Computed values

According to HSE06 ΔSCF on r²SCAN+rVV10 geometries, an F atom (bonded to W; one of 3 alike) of intact adsorbed WF6 on a-Al2O3 (7.2 F/nm²) (coverage = 0.90/nm2) (remark: not checked against measurements; one small patch, and a learned potential made the glass; the surface is metastable, as it has a lower form; a bond of the surface opens; less sure, as electrons probably drifted into a level that the hole pulls down) has a F 1s binding energy shift relative to F bonded to W in gas-phase WF6 of -0.98 eV. According to HSE06 ΔSCF on r²SCAN+rVV10 geometries, an F atom (bonded to Si of the surface) of reacted XeF2 (split into FHOXe (with OH from the slab, with no bond to the surface) and F (on Si)) on α-cristobalite SiO2(101) with 4.9 single silanols per nm² (coverage 0.61 per nm²) (remark: not checked against measurements; other products may be lower) has a F 1s binding energy shift relative to F bonded to Xe in gas-phase XeF2 of 1.24 eV. According to HSE06 ΔSCF on r²SCAN+rVV10 geometries, an F atom (in F5W; bonded to W, and to Hf of the surface; F-W 1.93 Å, F-surface Hf 2.39 Å) of reacted WF6 (split into F5OW (with O from the slab, on Hf) and F (on Hf)) on clean (001) face of HfO2 in the monoclinic phase (coverage = 0.95/nm2) (remark: not checked against measurements; the surface is metastable, as it has a lower form; other products may be lower) has a F 1s binding energy shift relative to F bonded to W in gas-phase WF6 of -1.05 eV.